Simulation summary

Compound  System  Method  Remark  Shortest bond from adsorbate N to surface Ta [Å]  Shortest bond from adsorbate Hf to surface N [Å]  Largest Hf-N bond length change upon adsorption [Å]  Largest Hf-C bond length change upon adsorption [Å]  Largest C-N bond length change upon adsorption [Å]
HfCp(NMe2)3 adsorbed on bare cubic TaN(100), distorted  0.65 intact molecules per nm²  r2SCAN+rVV10  the thin slab distorts; the surface is metastable, as it has a lower form; a bond of the surface opens  2.21  2.06  0.360  0.148  0.024